Relaxed structures from a DFT study of SiHCl3 adsorbed on Si-terminated C54-TiSi2(111) precovered with 4.4 CH3CH(CH3)O per nm²

They can include metastable forms and reference structures, such as a clean host or a free molecule. Learned potentials proposed many of the starting structures, and made any amorphous part.

A slab (C18Cl3H43O6Si49Ti24), relaxed in rev-vdW-DF2 with the first 30 atoms held:
143
Lattice="11.8869 0 0 -3.2621 11.4608 0 0 0 27.5" pbc="T T F"
Si 0.07 2.651 6
Si 6.014 2.651 6
Si 2.945 6.471 6
Si 8.889 6.471 6
Si -0.123 10.292 6
Si 5.82 10.292 6
Si 3.042 1.896 6.934
Si 8.986 1.896 6.934
Si -0.026 5.716 6.934
Si 5.917 5.716 6.934
Si 2.849 9.536 6.934
Si 8.792 9.536 6.934
Ti 5.072 0.384 7.256
Ti 11.016 0.384 7.256
Ti 2.004 4.204 7.256
Ti 7.947 4.204 7.256
Ti -1.065 8.024 7.256
Ti 4.879 8.024 7.256
Ti -0.968 3.448 8.19
Ti 4.975 3.448 8.19
Ti 1.907 7.269 8.19
Ti 7.85 7.269 8.19
Ti -1.162 11.089 8.19
Ti 4.782 11.089 8.19
Si 1.062 1.936 8.512
Si 7.005 1.936 8.512
Si 3.937 5.757 8.512
Si 9.88 5.757 8.512
Si 0.868 9.577 8.512
Si 6.812 9.577 8.512
Si 3.986 1.191 9.438
Si 9.93 1.191 9.438
Si 0.913 5.019 9.448
Si 6.856 5.02 9.447
Si -2.125 8.853 9.442
Si 3.819 8.853 9.443
Si 2.92 3.447 9.718
Si 8.863 3.447 9.717
Si -0.147 7.276 9.693
Si 5.797 7.277 9.694
Si 2.72 11.088 9.734
Si 8.664 11.088 9.735
Si 2.805 6.477 10.528
Si 8.748 6.476 10.527
Si -0.053 2.726 10.557
Si 5.89 2.726 10.555
Si -0.199 10.345 10.699
Si 5.746 10.345 10.701
Ti 1.968 1.196 11.061
Ti 7.912 1.195 11.059
Ti -1.112 5 11.081
Ti 4.832 5 11.08
Ti 1.812 8.778 11.079
Ti 7.756 8.777 11.079
Ti 1.919 4.219 11.939
Ti 7.862 4.218 11.936
Ti -1.148 8.059 11.865
Ti 4.797 8.06 11.868
Ti 4.945 0.329 11.987
Ti 10.889 0.329 11.989
Si 3.968 2.721 12.174
Si 9.911 2.72 12.174
Si 0.787 6.505 12.181
Si 6.73 6.505 12.181
Si -2.184 10.331 12.176
Si 3.759 10.331 12.174
Si 0.389 2.289 12.876
Si 6.332 2.284 12.871
Si 3.132 6.468 12.879
Si 9.074 6.468 12.876
Si 5.972 9.449 13.573
Si 0.029 9.454 13.564
O 0.774 10.99 13.795
O 6.718 10.986 13.798
O 7.124 3.449 13.881
O 1.183 3.453 13.888
H 4.428 1.298 14.689
H 10.345 1.307 14.68
H 0.465 5.207 14.689
H 6.387 5.202 14.668
H 7.929 0.854 14.92
C 10.019 0.323 15.048
H 2.013 0.89 14.953
H -0.609 7.032 15
H 5.35 7.024 15.031
C 4.094 0.315 15.051
C 0.808 4.227 15.067
C 6.742 4.228 15.053
H 4.743 3.409 15.179
H 10.684 3.43 15.192
O 0.076 8.983 15.166
O 6.022 8.982 15.176
H 2.846 4.911 15.322
H 8.779 4.918 15.289
H 3.358 8.478 15.326
H 9.302 8.513 15.306
H 2.814 11.021 15.424
H -3.136 11.069 15.446
C 2.727 0.48 15.682
C 8.646 0.478 15.666
C 5.626 3.547 15.82
C -0.315 3.552 15.829
C -0.566 7.842 15.755
C 5.388 7.842 15.778
C 2.066 4.392 15.9
C 7.999 4.414 15.881
C 1.886 11.205 15.981
C 7.811 11.232 15.99
H -0.916 10.99 16.076
H 5.018 10.992 16.082
H 0.006 2.567 16.201
H 5.957 2.57 16.204
H 2.449 3.406 16.201
H 8.383 3.437 16.21
C -1.986 8.191 16.171
C 3.967 8.185 16.194
H 1.552 10.265 16.435
H 7.489 10.283 16.435
H 2.81 1.19 16.52
H 8.708 1.213 16.485
H 1.308 7.192 16.615
H 7.267 7.21 16.645
H 9.419 7.304 16.609
H -0.6 4.17 16.695
H 5.331 4.172 16.677
H 3.498 7.304 16.66
H 5.364 0.471 16.781
H 11.261 0.498 16.797
H 1.852 4.976 16.807
H 7.784 5.025 16.769
C 0.283 7.409 16.939
H -1.986 8.993 16.927
H 3.964 9.006 16.93
C 6.241 7.427 16.966
H -0.141 6.509 17.411
H 5.822 6.531 17.451
H 0.321 8.21 17.695
H 6.275 8.238 17.712
Cl 9.799 2.484 19.057
Cl 9.322 5.78 19.327
Cl 6.723 3.691 19.533
Si 8.702 3.943 19.978
H 8.893 3.851 21.438

A slab (C18Cl3H43O6Si49Ti24), relaxed in rev-vdW-DF2 with the first 30 atoms held:
143
Lattice="11.8869 0 0 -3.2621 11.4608 0 0 0 27.5" pbc="T T F"
Si 0.07 2.651 6
Si 6.014 2.651 6
Si 2.945 6.471 6
Si 8.889 6.471 6
Si -0.123 10.292 6
Si 5.82 10.292 6
Si 3.042 1.896 6.934
Si 8.986 1.896 6.934
Si -0.026 5.716 6.934
Si 5.917 5.716 6.934
Si 2.849 9.536 6.934
Si 8.792 9.536 6.934
Ti 5.072 0.384 7.256
Ti 11.016 0.384 7.256
Ti 2.004 4.204 7.256
Ti 7.947 4.204 7.256
Ti -1.065 8.024 7.256
Ti 4.879 8.024 7.256
Ti -0.968 3.448 8.19
Ti 4.975 3.448 8.19
Ti 1.907 7.269 8.19
Ti 7.85 7.269 8.19
Ti -1.162 11.089 8.19
Ti 4.782 11.089 8.19
Si 1.062 1.936 8.512
Si 7.005 1.936 8.512
Si 3.937 5.757 8.512
Si 9.88 5.757 8.512
Si 0.868 9.577 8.512
Si 6.812 9.577 8.512
Si 3.993 1.201 9.448
Si 9.921 1.181 9.449
Si 0.915 5.025 9.445
Si -2.12 8.858 9.447
Si 3.825 8.854 9.447
Si 6.853 5.016 9.453
Si 8.873 3.44 9.706
Si 2.919 3.452 9.715
Si -0.148 7.275 9.697
Si 5.8 7.273 9.705
Si 2.733 11.086 9.745
Si 8.659 11.087 9.736
Si 5.874 2.7 10.544
Si 2.821 6.469 10.535
Si 8.749 6.496 10.521
Si -0.066 2.721 10.556
Si -0.188 10.358 10.692
Si 5.729 10.361 10.703
Ti 1.953 1.198 11.059
Ti 7.901 1.22 11.115
Ti -1.102 5.005 11.077
Ti 4.86 4.98 11.127
Ti 1.819 8.774 11.081
Ti 7.754 8.791 11.081
Ti 1.906 4.219 11.94
Ti 7.843 4.23 11.864
Ti -1.152 8.067 11.865
Ti 4.788 8.074 11.87
Ti 10.883 0.332 11.997
Ti 4.966 0.372 11.974
Si 3.959 2.7 12.178
Si 9.88 2.747 12.212
Si 0.781 6.509 12.184
Si 6.717 6.51 12.212
Si -2.175 10.337 12.18
Si 3.774 10.365 12.216
Si 0.354 2.316 12.882
Si 9.056 6.441 12.872
Si 3.115 6.48 12.889
Si 6.265 2.521 13.044
Si 6.073 9.437 13.528
Si 0.105 9.464 13.518
O 0.807 11.014 13.764
O 6.732 11.007 13.794
O 1.219 3.451 13.868
H 4.497 1.287 14.736
O 6.373 2.537 14.735
H 10.287 1.308 14.752
H 8.524 4.182 14.836
H 0.697 5.229 14.759
H 5.562 6.931 14.901
H -0.495 7.007 14.935
H 2.091 0.909 15.024
C 4.162 0.292 15.054
C 10.057 0.283 15.083
C 0.952 4.206 15.091
H 6.078 4.555 15.128
O 0.222 8.949 15.097
O 6.243 8.885 15.091
H 7.939 0.737 15.161
H 10.768 3.588 15.217
H 3.067 4.629 15.281
H 2.858 10.906 15.34
H -3.039 11.125 15.306
H 3.602 8.4 15.402
H 9.46 8.474 15.44
C 6.555 3.672 15.601
C 2.804 0.426 15.709
C 5.649 7.716 15.68
C -0.378 7.797 15.705
C 8.721 0.294 15.792
C -0.217 3.608 15.846
C 8.04 3.944 15.798
C 2.245 4.216 15.887
C 1.971 11.146 15.941
C 7.942 11.214 15.921
H -0.855 10.916 16.029
H 5.164 10.748 16.109
H 0.016 2.585 16.18
H 8.532 3.057 16.222
H 2.509 3.191 16.182
C 4.259 8.04 16.208
C -1.754 8.149 16.248
H 7.703 10.231 16.343
H 7.559 6.971 16.359
H 1.55 7.083 16.376
H 1.622 10.235 16.439
H 8.199 4.792 16.482
H 2.91 1.062 16.602
H 3.808 7.132 16.638
H 5.533 0.427 16.696
H 11.411 0.454 16.745
H 8.814 0.917 16.697
H -0.437 4.218 16.735
H 9.69 7.265 16.731
H 4.795 3.132 16.755
H 2.134 4.823 16.797
C 6.584 7.246 16.779
C 0.566 7.324 16.797
C 5.858 3.359 16.919
H 4.309 8.806 16.998
H -1.682 8.951 17.001
H 0.162 6.43 17.296
H 6.16 6.373 17.297
H 6.332 2.488 17.398
H 6.734 8.048 17.519
H 5.929 4.211 17.612
H 0.696 8.112 17.555
Cl 1.165 1.409 19.084
Cl 9.931 2.607 19.086
Cl 0.615 4.633 19.739
Si -0.115 2.736 19.967
H -0.234 2.425 21.404

A slab (C18Cl3H43O6Si49Ti24), relaxed in rev-vdW-DF2 with the first 30 atoms held:
143
Lattice="11.8869 0 0 -3.2621 11.4608 0 0 0 27.5" pbc="T T F"
Si 0.07 2.651 6
Si 6.014 2.651 6
Si 2.945 6.471 6
Si 8.889 6.471 6
Si -0.123 10.292 6
Si 5.82 10.292 6
Si 3.042 1.896 6.934
Si 8.986 1.896 6.934
Si -0.026 5.716 6.934
Si 5.917 5.716 6.934
Si 2.849 9.536 6.934
Si 8.792 9.536 6.934
Ti 5.072 0.384 7.256
Ti 11.016 0.384 7.256
Ti 2.004 4.204 7.256
Ti 7.947 4.204 7.256
Ti -1.065 8.024 7.256
Ti 4.879 8.024 7.256
Ti -0.968 3.448 8.19
Ti 4.975 3.448 8.19
Ti 1.907 7.269 8.19
Ti 7.85 7.269 8.19
Ti -1.162 11.089 8.19
Ti 4.782 11.089 8.19
Si 1.062 1.936 8.512
Si 7.005 1.936 8.512
Si 3.937 5.757 8.512
Si 9.88 5.757 8.512
Si 0.868 9.577 8.512
Si 6.812 9.577 8.512
Si 9.918 1.211 9.436
Si 0.909 5.021 9.444
Si 6.851 5.032 9.443
Si 3.795 8.848 9.443
Si -2.147 8.858 9.409
Si 3.972 1.2 9.45
Si 2.917 3.473 9.699
Si 8.863 3.46 9.713
Si -0.158 7.266 9.738
Si 5.776 7.283 9.737
Si 2.72 11.094 9.702
Si 8.666 11.117 9.739
Si 5.893 2.716 10.522
Si 8.79 6.505 10.524
Si -0.25 10.376 10.51
Si -0.049 2.661 10.579
Si 2.854 6.52 10.668
Si 5.762 10.355 10.67
Ti 7.89 1.188 11.046
Ti 1.761 8.838 11.033
Ti 7.768 8.799 11.034
Ti -1.09 4.957 11.093
Ti 1.977 1.18 11.188
Ti 4.876 4.992 11.157
Ti 5.059 0.429 11.946
Ti 1.846 4.183 11.862
Ti 10.892 0.337 11.999
Ti 7.886 4.203 11.953
Ti 4.698 7.982 12.001
Si 3.771 10.334 12.046
Si 3.887 2.727 12.129
Si 9.913 2.667 12.146
Ti -1.09 8.071 12.072
Si 0.886 6.475 12.155
Si 6.788 6.526 12.151
Si -2.192 10.353 12.194
Si 6.163 2.564 12.901
Si 9.147 6.249 12.852
Si 0.127 10.224 12.874
Si 6.467 9.468 13.126
Si 0.261 2.587 13.17
Si 3.237 5.659 13.454
O 3.626 7.315 13.766
H -0.556 8.048 13.847
O 7.276 3.386 13.937
O 6.947 10.964 13.861
H 2.379 8.914 13.99
O 1.185 11.01 13.987
H 8.149 1.416 14.251
Si -2.133 8.19 14.409
H 4.501 11.162 14.364
H 3.676 2.22 14.618
C 2.856 8.201 14.681
O 0.076 2.356 14.828
H 9.517 4.585 14.81
H 1.156 6.837 14.832
C 8.27 0.528 14.876
O 3.271 5.015 14.99
Cl 7.504 8.198 15.017
C 9.726 0.202 15.08
H 2.478 0.985 15.066
H 10.346 1.107 15.084
C 4.513 0.303 15.248
H 5.522 0.745 15.189
H 5.552 6.445 15.247
H 4.85 8.83 15.224
C 3.469 1.39 15.307
C 7.507 3.896 15.296
H 0.143 4.938 15.257
H 7.084 4.91 15.285
Cl -1.915 10.134 15.36
H 9.443 2.965 15.543
C 8.991 3.966 15.546
C 1.777 7.485 15.465
H 1.836 3.09 15.609
H 4.9 4.006 15.635
C 3.823 8.947 15.591
H 3.599 10.014 15.599
H 7.768 0.684 15.838
C 0.788 2.985 15.917
H 1.102 8.239 15.893
C 4.284 4.839 15.996
H 5.98 2.502 16.081
Cl -1.65 7.06 16.139
C 0.249 4.373 16.193
C 5.153 6.065 16.195
H 3.44 1.789 16.33
H 2.186 6.88 16.282
C 6.87 3.052 16.407
C 6.715 10.923 16.384
H 9.143 4.422 16.535
H 6.068 10.049 16.52
H 1.87 10.058 16.479
H 7.76 10.618 16.496
C 1.172 10.895 16.497
H 3.776 8.591 16.63
H -0.725 4.329 16.692
H 4.58 6.861 16.679
H 0.159 10.513 16.666
H 7.591 2.333 16.814
H 0.937 4.927 16.846
H 1.032 1.066 16.93
H 6 5.833 16.859
C 0.654 2.077 17.131
H 9.743 0.178 17.19
H 3.014 3.565 17.248
H 6.575 3.713 17.234
C 3.644 4.456 17.325
H 4.706 0.071 17.354
H -0.406 1.997 17.418
H 3.031 5.284 17.71
H 1.199 2.494 17.992
H 4.432 4.254 18.066

A slab (C18Cl3H43O6Si49Ti24), relaxed in rev-vdW-DF2 with the first 30 atoms held:
143
Lattice="11.8869 0 0 -3.2621 11.4608 0 0 0 27.5" pbc="T T F"
Si 0.07 2.651 6
Si 6.014 2.651 6
Si 2.945 6.471 6
Si 8.889 6.471 6
Si -0.123 10.292 6
Si 5.82 10.292 6
Si 3.042 1.896 6.934
Si 8.986 1.896 6.934
Si -0.026 5.716 6.934
Si 5.917 5.716 6.934
Si 2.849 9.536 6.934
Si 8.792 9.536 6.934
Ti 5.072 0.384 7.256
Ti 11.016 0.384 7.256
Ti 2.004 4.204 7.256
Ti 7.947 4.204 7.256
Ti -1.065 8.024 7.256
Ti 4.879 8.024 7.256
Ti -0.968 3.448 8.19
Ti 4.975 3.448 8.19
Ti 1.907 7.269 8.19
Ti 7.85 7.269 8.19
Ti -1.162 11.089 8.19
Ti 4.782 11.089 8.19
Si 1.062 1.936 8.512
Si 7.005 1.936 8.512
Si 3.937 5.757 8.512
Si 9.88 5.757 8.512
Si 0.868 9.577 8.512
Si 6.812 9.577 8.512
Si 3.991 1.204 9.444
Si 9.918 1.18 9.445
Si 0.917 5.026 9.443
Si 6.856 5.017 9.45
Si -2.118 8.855 9.451
Si 3.824 8.852 9.452
Si 8.873 3.442 9.706
Si 2.919 3.454 9.711
Si -0.145 7.275 9.709
Si 5.8 7.271 9.708
Si 2.735 11.084 9.745
Si 8.662 11.083 9.737
Si -0.064 2.72 10.549
Si 5.881 2.699 10.547
Si 2.822 6.472 10.543
Si 8.757 6.497 10.529
Si -0.186 10.362 10.679
Si 5.732 10.356 10.687
Ti 1.95 1.198 11.052
Ti 7.903 1.214 11.109
Ti -1.096 5.002 11.079
Ti 4.861 4.979 11.12
Ti 1.821 8.786 11.1
Ti 7.762 8.796 11.091
Ti 1.906 4.218 11.936
Ti 7.836 4.221 11.869
Ti -1.154 8.062 11.887
Ti 4.787 8.067 11.88
Ti 10.885 0.329 12
Ti 4.968 0.378 11.981
Si 3.952 2.702 12.156
Si 9.87 2.745 12.201
Si 0.787 6.506 12.183
Si 6.724 6.504 12.192
Si -2.156 10.334 12.175
Si 3.783 10.355 12.201
Si 0.322 2.341 12.878
Si 9.065 6.415 12.886
Si 3.128 6.462 12.903
Si 6.237 2.539 13.068
Si 6.247 9.423 13.448
Si 0.308 9.494 13.435
O 0.804 11.126 13.76
O 6.714 11.061 13.766
O 1.232 3.438 13.861
H 1.692 0.671 14.602
H 7.562 0.251 14.736
H 9.742 1.41 14.669
H 4.004 1.475 14.693
O 6.258 2.555 14.761
H 8.612 3.875 14.774
H 0.865 5.214 14.813
H 5.992 6.874 14.792
H -0.146 7.012 14.907
C 3.8 0.438 15.001
C 9.698 0.36 15.007
O 0.604 8.947 14.984
O 6.593 8.856 14.981
C 1.053 4.17 15.113
H 6.247 4.594 15.139
H 3.195 4.452 15.243
H -1.05 3.693 15.28
C 2.349 0.301 15.401
C 8.307 0.063 15.52
H 11.773 0.301 15.589
C 6.62 3.661 15.609
C 6.141 7.634 15.586
H 4.055 8.241 15.596
H -1.177 10.72 15.623
C 0.081 7.797 15.657
H -1.972 8.511 15.671
H 5.793 0.078 15.757
C 8.132 3.747 15.759
C -0.135 3.639 15.887
C 2.369 4.07 15.864
H 4.956 10.491 15.876
C 10.789 0.098 16.026
H 8.143 6.919 15.972
C 4.758 0.06 16.114
H 2.58 3.021 16.118
H 2.062 7.023 16.063
H 0.029 2.597 16.198
H 8.523 2.828 16.219
H 2.166 0.893 16.312
C 4.813 7.857 16.297
H 8.08 0.737 16.359
H 8.419 4.6 16.391
C -1.209 8.156 16.38
H 7.499 10.517 16.367
C 7.235 7.176 16.534
H 1.268 10.529 16.52
C 1.158 7.312 16.614
H 4.447 6.903 16.709
H 4.845 3.381 16.829
H -0.29 4.247 16.793
H 2.33 4.653 16.795
H 4.667 0.811 16.914
H 10.645 0.763 16.892
H -1.609 7.268 16.895
C 5.933 3.457 16.953
H 6.908 6.296 17.106
H 4.927 8.57 17.129
H -1.027 8.938 17.135
H 0.802 6.45 17.198
H 7.478 7.982 17.244
H 1.426 8.117 17.318
H 6.297 2.533 17.428
H 6.148 4.297 17.632
Cl 3.438 10.765 19.003
Cl 8.92 1.784 19.254
Cl 6.663 10.068 19.51
Si 5.152 11.378 19.928
H 4.939 11.434 21.387

A slab (C18Cl3H43O6Si49Ti24), relaxed in rev-vdW-DF2 with the first 30 atoms held:
143
Lattice="11.8869 0 0 -3.2621 11.4608 0 0 0 27.5" pbc="T T F"
Si 0.07 2.651 6
Si 6.014 2.651 6
Si 2.945 6.471 6
Si 8.889 6.471 6
Si -0.123 10.292 6
Si 5.82 10.292 6
Si 3.042 1.896 6.934
Si 8.986 1.896 6.934
Si -0.026 5.716 6.934
Si 5.917 5.716 6.934
Si 2.849 9.536 6.934
Si 8.792 9.536 6.934
Ti 5.072 0.384 7.256
Ti 11.016 0.384 7.256
Ti 2.004 4.204 7.256
Ti 7.947 4.204 7.256
Ti -1.065 8.024 7.256
Ti 4.879 8.024 7.256
Ti -0.968 3.448 8.19
Ti 4.975 3.448 8.19
Ti 1.907 7.269 8.19
Ti 7.85 7.269 8.19
Ti -1.162 11.089 8.19
Ti 4.782 11.089 8.19
Si 1.062 1.936 8.512
Si 7.005 1.936 8.512
Si 3.937 5.757 8.512
Si 9.88 5.757 8.512
Si 0.868 9.577 8.512
Si 6.812 9.577 8.512
Si 3.971 1.196 9.449
Si 9.935 1.213 9.444
Si 6.861 5.038 9.439
Si 3.783 8.834 9.434
Si -2.171 8.85 9.428
Si 0.937 5.023 9.454
Si 2.923 3.465 9.707
Si 8.87 3.456 9.71
Si -0.154 7.259 9.735
Si 5.774 7.28 9.731
Si 2.72 11.095 9.707
Si 8.674 11.114 9.746
Si 5.908 2.716 10.531
Si -0.272 10.358 10.503
Si -0.027 2.683 10.58
Si 8.79 6.518 10.554
Si 5.754 10.375 10.587
Si 2.858 6.516 10.703
Ti 1.767 8.84 11.045
Ti 7.911 1.185 11.059
Ti -1.087 4.963 11.069
Ti 4.87 4.975 11.095
Ti 7.736 8.806 11.102
Ti 1.983 1.175 11.164
Ti 1.923 4.213 11.908
Ti 7.879 4.192 11.941
Ti 5.046 0.38 11.97
Ti 10.906 0.38 11.982
Ti 4.706 7.938 11.995
Ti -1.142 8.047 12.033
Si 3.937 2.7 12.146
Si 0.856 6.489 12.138
Si 6.786 6.483 12.14
Si 3.811 10.336 12.091
Si 9.944 2.691 12.159
Si -2.215 10.371 12.212
Si 6.258 2.394 12.871
Si 9.206 6.135 12.884
Si 6.158 9.822 12.946
Si 0.093 10.157 12.86
Si 0.346 2.537 13.143
Si 3.232 5.551 13.662
O 3.639 7.233 13.804
H -0.757 8.152 13.828
H 2.546 8.944 13.784
O 7.217 3.402 13.872
O 1.12 10.935 13.995
O 6.91 10.957 13.964
H 8.769 1.773 14.492
Si 9.603 8.019 14.471
H 3.454 2.038 14.574
C 2.871 8.25 14.574
O 0.227 2.209 14.787
H 6.368 4.971 14.898
H 1.29 6.747 14.885
H 7.81 0.347 14.955
H 0.096 4.844 15.04
H 2.308 0.805 15.134
H 8.937 4.861 15.107
Cl 7.524 7.791 15.137
H 0.787 8.41 15.067
H 4.851 8.889 15.104
C 8.685 0.961 15.224
C 6.928 4.057 15.155
O 3.597 4.951 15.188
C 9.942 0.136 15.283
C 4.372 0.195 15.284
H 5.367 0.669 15.28
C 3.295 1.247 15.319
C 1.618 7.727 15.264
Cl -2.15 10.043 15.266
H 10.811 0.797 15.359
C 3.829 8.981 15.494
H 3.588 10.052 15.521
H 5.076 3.038 15.62
H 1.793 3.156 15.744
C 8.238 4.408 15.822
C 0.721 2.967 15.907
H 5.376 6.787 15.906
H 6.571 2.133 16.044
C 6.097 3.121 16.006
C -0.004 4.292 15.986
H 8.509 1.4 16.217
H -1.071 4.133 16.179
Cl -1.461 7.06 16.174
H 3.285 1.712 16.315
H 8.712 3.518 16.256
H 1.715 7.663 16.356
C 3.681 5.572 16.509
H 2.919 6.355 16.542
H 3.809 8.595 16.522
H 1.817 10.006 16.541
H 5.783 10.023 16.525
H 7.565 10.028 16.524
H 0.045 10.211 16.526
C 1.007 10.736 16.492
C 6.674 10.657 16.476
H 8.069 5.146 16.619
H 0.395 4.923 16.795
C 5.029 6.222 16.776
H 6.05 3.493 17.038
H 0.946 1.123 17.054
H 5.8 5.496 17.052
C 0.506 2.125 17.16
H -0.572 2.009 17.354
H 6.669 11.301 17.372
H 1.079 11.37 17.391
H 2.283 4.249 17.531
H 3.967 3.677 17.557
C 3.326 4.566 17.596
H 4.932 6.924 17.619
H 0.951 2.611 18.04
H 3.471 5.046 18.577

A slab (C18Cl3H43O6Si49Ti24), relaxed in rev-vdW-DF2 with the first 30 atoms held:
143
Lattice="11.8869 0 0 -3.2621 11.4608 0 0 0 27.5" pbc="T T F"
Si 0.07 2.651 6
Si 6.014 2.651 6
Si 2.945 6.471 6
Si 8.889 6.471 6
Si -0.123 10.292 6
Si 5.82 10.292 6
Si 3.042 1.896 6.934
Si 8.986 1.896 6.934
Si -0.026 5.716 6.934
Si 5.917 5.716 6.934
Si 2.848 9.536 6.934
Si 8.792 9.536 6.934
Ti 5.072 0.384 7.256
Ti 11.016 0.384 7.256
Ti 2.004 4.204 7.256
Ti 7.947 4.204 7.256
Ti -1.065 8.024 7.256
Ti 4.878 8.024 7.256
Ti -0.968 3.448 8.19
Ti 4.975 3.448 8.19
Ti 1.907 7.269 8.19
Ti 7.85 7.269 8.19
Ti -1.162 11.089 8.19
Ti 4.782 11.089 8.19
Si 1.062 1.936 8.512
Si 7.005 1.936 8.512
Si 3.937 5.757 8.512
Si 9.88 5.757 8.512
Si 0.868 9.577 8.512
Si 6.812 9.577 8.512
Si 3.993 1.2 9.447
Si 9.922 1.181 9.448
Si 0.915 5.025 9.444
Si -2.119 8.857 9.448
Si 3.825 8.853 9.448
Si 6.853 5.016 9.452
Si 8.873 3.44 9.706
Si 2.919 3.452 9.714
Si -0.147 7.275 9.698
Si 5.8 7.273 9.706
Si 2.734 11.085 9.746
Si 8.66 11.086 9.737
Si 5.877 2.7 10.544
Si 2.822 6.47 10.536
Si 8.75 6.495 10.522
Si -0.063 2.722 10.556
Si -0.186 10.358 10.69
Si 5.731 10.36 10.703
Ti 1.954 1.197 11.056
Ti 7.901 1.219 11.114
Ti -1.101 5.004 11.077
Ti 4.86 4.979 11.126
Ti 1.82 8.776 11.085
Ti 7.756 8.791 11.083
Ti 1.908 4.218 11.938
Ti 7.844 4.227 11.866
Ti -1.15 8.066 11.869
Ti 4.79 8.073 11.874
Ti 10.886 0.331 11.999
Ti 4.968 0.373 11.975
Si 3.958 2.698 12.172
Si 9.881 2.744 12.207
Si 0.783 6.507 12.181
Si 6.718 6.507 12.211
Si -2.167 10.336 12.181
Si 3.778 10.364 12.217
Si 0.355 2.314 12.882
Si 9.057 6.439 12.874
Si 3.119 6.476 12.892
Si 6.26 2.522 13.046
Si 6.104 9.43 13.52
Si 0.151 9.465 13.502
O 0.811 11.033 13.764
O 6.741 11.01 13.793
O 1.227 3.449 13.863
H 4.438 1.315 14.748
O 6.342 2.542 14.739
H 10.237 1.322 14.751
H 8.543 4.094 14.764
H 0.753 5.236 14.755
H 5.642 6.912 14.9
H -0.416 6.995 14.934
H 2.042 0.89 14.992
C 4.122 0.31 15.057
C 10.023 0.292 15.079
H 7.895 0.69 15.094
C 0.976 4.207 15.087
H 6.115 4.568 15.128
O 0.312 8.934 15.072
O 6.307 8.873 15.079
H 10.78 3.632 15.191
H 3.1 4.575 15.281
H -3.071 11.166 15.347
H 2.821 10.942 15.383
H 3.683 8.369 15.451
H -2.326 8.495 15.459
C 6.582 3.675 15.593
C 2.746 0.399 15.68
C 8.076 3.913 15.747
C 5.74 7.696 15.678
C -0.284 7.789 15.697
C 8.668 0.269 15.751
C -0.215 3.644 15.834
C 2.267 4.182 15.886
C 7.901 11.252 15.946
H -0.9 10.87 15.953
C 1.926 11.19 15.969
H 5.128 10.716 16.06
H -0.01 2.623 16.192
H 8.557 3.035 16.202
H 2.505 3.151 16.181
C 4.359 8.004 16.239
H 7.672 6.97 16.31
H 1.651 7.07 16.345
C -1.651 8.15 16.256
H 8.273 4.787 16.385
H 7.669 10.271 16.378
H 1.577 10.287 16.481
H 2.811 1.001 16.601
H 5.473 0.489 16.71
H 8.712 0.897 16.654
H -0.436 4.277 16.707
H 3.923 7.088 16.668
H 9.787 7.264 16.729
H 11.348 0.506 16.763
H 4.841 3.195 16.803
H 2.171 4.794 16.794
C 6.706 7.235 16.755
C 0.674 7.32 16.779
C 5.915 3.387 16.933
H 4.42 8.761 17.038
H -1.564 8.939 17.022
H 0.274 6.435 17.297
H 6.304 6.359 17.283
H 6.377 2.502 17.399
H 6.867 8.04 17.491
H 0.821 8.116 17.527
H 6.038 4.236 17.621
Cl 9.882 2.094 19.101
Cl 9.632 5.422 19.163
Cl 0.716 3.963 19.609
Si 10.594 3.805 19.963
H 10.356 3.76 21.418
